First-principles data

the reaction CH3NH2* → CH3NH* + H* on Mo(111)
functional: harmonic transition-state theory on rev-vdW-DF2
remark: this method missed its lab check on barriers
log10 kf(200 °C) in s⁻¹: 6.1
log10 kf(300 °C) in s⁻¹: 7.1
log10 kf(400 °C) in s⁻¹: 7.9
log10 kb (s⁻¹ per site, unit coverages) at 300 °C: 0.5
reactive sticking coefficient at 300 °C (log10): 0.0

native copper oxide modeled as Cu2O(100) with 5.6 bridging OH nm⁻², butanal adsorbed, 1.43 nm² supercell, gas pressure 10 Pa
functional: transition-state theory on rev-vdW-DF2//r²SCAN+rVV10
remark: not checked against measurements
log10(equilibrium coverage) of the molecularly adsorbed species at 250 °C, as a fraction of sites and with reactions neglected: -7.4

AlMe2Cl adsorbed on hydroxylated monoclinic HfO2(-111), with 2.3 terminal OH, 2.3 bridging OH and 2.3 H2O per nm², intact molecule, surface coverage 0.76 nm^-2
functional: ωB97M-V//r²SCAN+rVV10
remark: not checked against measurements; counts from the monomer, though the vapour can be largely dimers; a bond of the surface opens
adsorption energy, defined as E(adsorbate/surface) − E(surface) − E(free adsorbate): -2.27 eV

ZnInGaO4 in R3m, Co on Ga's site
functional: DD-RSH-CAM
remark: this charge state isn't settled
dNN(Co–O) at q = -1: 2.03 angstrom
off-centre displacement of the Co atom at charge -1: 0.08 angstrom

gas-phase ion-pair formation e⁻ + Zr(OMe)4(CO) → Zr(OMe)3(CO)⁺ + OCH3⁻ + e⁻
functional: r²SCAN-D4//ωB97X-D3(BJ)
remark: not checked against measurements
thermodynamic threshold (T = 0 K): 8.23 eV

gaseous NsBu2, name: di-sec-butylaminyl radical
functional: PBE0-D3(BJ)//ωB97X-D3(BJ)
remark: this method's mean absolute error is over its lab check's limit
EA_adiab: 0.72 eV

CuAl2 in I4/mcm, complex formed by two interstitial nitrogen atoms, structure: θ phase, supercell: 96 sites, pair distance: 4.37 Å, shared host neighbours: none, coordination of each N: 4 Al
functional: RPBE on rescaled r²SCAN geometries
remark: not checked against measurements
Eb (positive if bound): -0.032 eV

Cu in Fm-3m, free-standing (100) nanofilm (thickness 5.01 nm), number of atomic layers N = 28
functional: r²SCAN
separation of atomic planes 1 and 2 from the top after relaxation: 1.741 angstrom
separation of atomic planes 2 and 3 from the top after relaxation: 1.800 angstrom
separation of atomic planes 3 and 4 from the top after relaxation: 1.794 angstrom